## monoclinic In3Se2S (Cm, #8)
DFT-LDA results
cell volume per atom: 27.2 A^3/atom